First-principles data

GGA-PBEsol gives the band of the rock of CH3 bonded to N (the 3rd highest in wavenumber of 4 such; 5 modes per cell) at the reacting site after the step O-SiMe3* + SiH(NMe2)3 → O-SiH(NMe2)2* + SiMe3(NMe2) (earlier: SiMe3(NMe2) binds at O-H and loses NMe2 as HNMe2) on (101) surface of α-cristobalite SiO2 with 4.9 Q³ silanols/nm² (lateral cell size 1.6 nm²) (remark: such values missed their lab check in r2SCAN+rVV10; the product may have lower forms) a harmonic wavenumber (intensity-weighted mean) of 1129 cm-1.